First-principles data

According to r2SCAN meta-GGA, the (0 0 1) surface plane of Cu4YP2 (space group P42/mnm, No. 136) (9.4 Å film) has a calculated band gap of 0.0 eV.